DFT results

An O atom (bonded to 1 Ga and 3 Zn; to 1 Ga and 2 Zn without the defect; 2.63 Å from the defect) at interstitial H (charge -1; as H on metal; nearest metals Zn at 1.6 Å, Zn at 1.7 Å, Ga at 2.3 Å, Zn at 2.8 Å and In at 3.1 Å) in amorphous In-Ga-Zn-O (In:Ga:Zn = 1:3:6) was studied in HSE06 on r2SCAN geometries (remark: such values missed their lab check; a learned potential made the glass; usually not the lowest form at this charge), where its C_Q(¹⁷O) equals 4.51 MHz.